Computed values

[DFT-r2SCAN] SnIrO4 (Cmmm, No. 65): density = 9.04 g/cm³, energy above competing phases = 94 meV/atom, cohesive energy = 4.94 eV/atom, states at Fermi level = 0.14 per eV per atom
[DFT-r2SCAN] CoAl4 (Cmmm, No. 65), (110)-oriented surface, no spin: surface energy = 1.4 J/m2
[DFT-r2SCAN] Ti2Ge (P63/mmc), (0001) surface: surface energy = 1.8 J/m2
[DFT-HSE06] GdRhTe (P63mc, No. 186): calculated band gap = 0.0 eV
[r2SCAN+rVV10] wurtzite-stannite copper zinc silicon selenide: density = 5.34 g/cm³, energy above competing phases = 2 meV/atom, cohesive energy = 3.67 eV/atom [measured: density 5.22 g/cm³ (orthorhombic, experimental density)]
[the study of a defect (r2SCAN, against HSE06's band edges)] Cu2ZnGeTeS3 (Cm, No. 8), substitutional silver impurity at the copper site: defect's formation energy in mid-gap, under the growth that favours it = 0.33 eV
[DFT-r2SCAN] ThCr2Si2-type SrCo2Si2 (I4/mmm, No. 139): bulk modulus = 82 GPa
[DFT-r2SCAN] Hf5OsSb2 (I4/mcm, No. 140), (110)-oriented surface: surface energy = 1.3 J/m2
[r2SCANh] Cu2InAlSe2S2 (P1): magnetic moment = 0.0 μB/atom
[DFT-HSE06] Sc2In4O9 (P-3c1): calculated band gap = 4.0 eV
[DFT-r2SCAN] β-yttrium trifluoride: formation energy = -4.5 eV/atom [measured: formation enthalpy -410.7 kcal/mol, or -4.452 eV/atom (orthorhombic, 298 K)]
[r2SCAN+rVV10] SiTeS (C2/m, No. 12): volume = 30 Å³/atom